Simulation summary

Calculations on Rb4KH5 (space group R-3m) with GGA-PBEsol yield a static dielectric constant of 8.4.

With r²SCAN, we obtain for NaMg₂AlS₄ (space group I4̄2m) (+2.4% biaxial strain in (100), no Poisson relaxation) a static dielectric constant of 6.6.

Calculations on CdAlInO4 (space group Imma) with r²SCAN+D3(BJ) yield a static dielectric constant of 10.1.

With r²SCAN, we obtain for RbLiSnCl6 (space group P312) (at 2 GPa) a static dielectric constant of 5.4.

Calculations on RbLi₂InBr₅Cl (space group P1) (under 1 GPa pressure) with r²SCAN yield a static dielectric constant of 6.6.

With r²SCAN, we obtain for Li₂MgThTe₄ (space group P2/m) a static dielectric constant of 27.7.

Calculations on MgTlBiCl₆ (space group P312) (-1.2% (112̄0) biaxial strain) with GGA-PBEsol yield a static dielectric constant of 10.4.

With GGA-PBEsol, we obtain for CdZn₄S₄Se (space group I4̄m2) a static dielectric constant of 9.5.